Simulation summary

TaNbW12 in Cmmm
functional: LDA (VWN)
remark: doubtful: it includes the strain energy of another functional's geometry
E_mix (ref. TaW6 and NbW6, both I4/mmm): 0.187 meV per atom